underdense amorphous InGaZnO4 of density 4.75 g/cm³, Ga atom (bonded to 4 O; 3.32 Å from the defect) at interstitial H (charge +1; as a hydroxyl; nearest metals Ga at 2.4 Å, In at 2.6 Å, Zn at 2.8 Å, Ga at 3.2 Å and Zn at 3.3 Å) by r2SCAN meta-GGA (remark: such values missed their lab check; a learned potential made the glass) → ⁷¹Ga quadrupole coupling constant (C_Q) 29.7 MHz, asymmetry parameter η of the electric field gradient tensor 0.50